Calculated properties

r2SCAN meta-GGA gives a (100)-oriented surface of Er₂RuIn (space group P4/mmm) (top layer 2 Er, then RuIn) a work function of 2.96 eV. r2SCAN meta-GGA gives a (112̄1)-oriented surface of DyRh₃B₂ (space group P6/mmm) (top layer DyRh₂B₂, then Rh) a work function of 4.29 eV. r2SCAN meta-GGA gives a (101)-oriented surface of YZrAs (space group I4/mmm) (top layer Y, then Zr) a work function of 3.38 eV. r2SCAN meta-GGA predicts that a (112̄0)-oriented surface of Zr₃CoNiPdAl₃ (space group P6̄) (top layer 2 Al, then CoNiPd) has a work function of 4.10 eV. r2SCAN meta-GGA predicts that a (010)-oriented surface of PrNiGe₂ (space group Cmcm) (top layer Ge, then Pr) has a work function of 4.53 eV. r2SCAN meta-GGA predicts that a (201̄)-oriented surface of Ta₁₂O₂₉ (space group C2/m) (top layer O (out of TaO), then Ta (out of TaO₂), 2 O (out of TaO₂), Ta (out of TaO) and 2 O) has a work function of 3.07 eV. r2SCAN+rVV10 predicts that a (213̄0)-oriented surface of zirconium(III) iodide (space group P6₃/mcm) (top layer 0.5 I (out of ZrI), then half a layer of I, half a layer of I, ZrI₀.₅ (out of ZrI) and I) has a work function of 3.95 eV. r2SCAN meta-GGA predicts that a (001)-oriented surface of BaMg₄Ge₃ (space group P4/mmm) (top layer half a layer of Ba, then Ge) has a work function of 2.75 eV. r2SCAN meta-GGA predicts that the (010) surface of Ta10W (space group C2/m) (ending in Ta10W over Ta10W) has a work function of 4.85 eV. r2SCAN meta-GGA gives a (130)-oriented surface of Fe₅Co (space group Cmmm) (top layer half a layer of Fe₂Co, then 3 Fe) a work function of 3.86 eV. r2SCAN meta-GGA predicts that a (001)-oriented surface of Sc₆AsS₄ (space group Cmcm) (top layer Sc, then S) has a work function of 2.98 eV. r2SCAN meta-GGA gives the (100) surface of Lu2Ta2O7 (space group Fd-3m) (ending in 3 O (out of 5 O) over O) a work function of 4.31 eV. r2SCAN meta-GGA predicts that the (101) surface of Zr4CN (space group Imma) (ending in C over 4 Zr) has a work function of 4.99 eV. r2SCAN meta-GGA predicts that a (101)-oriented surface of HoNiB₄ (space group I4/mmm) (top layer 2 B, then 2 Ni) has a work function of 5.23 eV. r2SCAN meta-GGA predicts that a (101)-oriented surface of NdRh₂B₂C (space group I4/mmm) (top layer Rh, then B) has a work function of 4.65 eV. r2SCAN+rVV10 gives a (010)-oriented surface of Cu₂ZnSnTe₃Se (space group Cm) (top layer CuTe, then CuTe) a work function of 5.28 eV. r2SCAN meta-GGA predicts that a (001)-oriented surface of ordered HfCoIrGa₀.₅Al₀.₅ (space group P4̄m2) (top layer HfGa, then CoIr) has a work function of 3.64 eV. r2SCAN meta-GGA predicts that a (101)-oriented surface of tetragonal SRO327 (top layer Sr, then O, Sr and O) has a work function of 1.99 eV. r2SCAN meta-GGA predicts that a (021)-oriented surface of Ca₂InN (space group Cmcm) (top layer CaIn, then N) has a work function of 3.20 eV. r2SCAN meta-GGA predicts that the (111) surface of NiSi64 (space group P-43m) (ending in 16 Si over 16 Si and Ni) has a work function of 4.68 eV. r2SCAN meta-GGA predicts that the (103) surface of Mg5Zn (space group P4/mmm) (ending in Mg over Mg and MgZn) has a work function of 3.86 eV. r2SCAN meta-GGA predicts that a (202̄1)-oriented surface of LaRh₆Ge₄ (space group P6̄m2) (top layer RhGe, then Rh) has a work function of 4.40 eV. r2SCAN meta-GGA predicts that the (100) surface of Ca3NiAg (space group P21/m) (ending in Ag over Ca) has a work function of 3.01 eV. r2SCAN meta-GGA gives a (111)-oriented surface of B1 hafnium(III) nitride (top layer half a layer of Hf, then N) a work function of 4.23 eV. Measurements on HfN (Fm-3m) find a work function of 3.7 eV.